DFT results

formula  space group  case  functional  energy cost of the most favourable interchange of one molybdenum atom and one silicon atom [eV]
NbMo2Si6  I4/mmm, tetragonal  elements: Mo and Si  DFT-r2SCAN  4.96